Formula, Symmetry, Method, Remark, ΔEf [eV atom⁻¹]
monoclinic AgLi7O4, "Cm, no. 8", LAK, doubtful: it includes the strain energy of another functional's geometry, -1.73